ZrCl2I2 in C2/c by HSE06+D3 -> calculated band gap 3.26 eV
(010)-oriented O′3-type Na3SbCo2O6 surface, film thickness 13.6 Å by hybrid DFT (HSE06) -> calculated band gap 3.05 eV
Ba1 Ga4 Pt2 Rh1 in R-3m by DFT (r2SCAN) -> calculated band gap 0.00 eV
(10-10)-oriented Fe1 Ga1 Ir1 surface in P-62m, film thickness 10.3 Å by DFT (r2SCAN) -> calculated band gap 0.00 eV